CoTi3Si4 (Pm, no. 6) by DFT (PBE) => N(E) within ~0.2 eV of EF 0.574 states/eV per atom
Cu2Co2AsSb (P4mm), +1.5% uniaxial strain along [110] by DFT-LDA => N(E) within ~0.2 eV of EF 0.821 states/eV per atom, spin polarisation near the Fermi level 11.69 %, highest spin magnetic moment among all atomic sites 0.191 μB